Formula, Symmetry, System, Method, Volume [Å³/atom]
Bi1 Nb1 Te4, Imma, biaxially strained by -1% in the (010) plane, PET-OMAD-S (machine-learned potential), 32.3